{"formula": "gas-phase reaction CuCl(C2Me2) → CuCl + butyne", "case": "C2Me2: 2-butyne, butyne: 2-butyne", "xc": "a collision-limit estimate on CCSD(T)//PBE0-D3(BJ)", "remark": "not checked against measurements", "common logarithm of an upper bound on the high-pressure-limit rate constant in s⁻¹ at 200 °C": -3.5, "common logarithm of an upper bound on the high-pressure-limit rate constant in s⁻¹ at 300 °C": 0.1, "common logarithm of an upper bound on the high-pressure-limit rate constant in s⁻¹ at 400 °C": 2.6}
{"formula": "Si–N bond cleavage in the silicon nitride cluster model SiF3-N(SiH3)2 by HF with acetic acid in aqueous solution", "case": "with 3 extra water molecules treated explicitly, 1 mol L⁻¹ preassembled etchant, via an associative pathway", "xc": "ωB97M-V/C-PCM//B3LYP-D4", "remark": "this method missed its lab check", "Gibbs free energy of the reactant complex relative to the separated reactants at 25 °C [kJ/mol]": 36.9, "ΔG‡(TS1) vs. separated reactants (Si–F formation + H transfer, 25 °C) [kJ/mol]": 40.1, "ΔG(INT1, adduct) at 25 °C relative to separated reactants [kJ/mol]": 14.5, "free energy of the hydrogen-transfer transition state TS2 with respect to the isolated reactants at 25 °C [kJ/mol]": 38.0, "ΔG(IM2) relative to isolated reactants (adduct, T = 25 °C) [kJ/mol]": 8.9, "TS3 free energy referenced to the free reactants (Si-O bond making, 25 °C) [kJ/mol]": 17.2}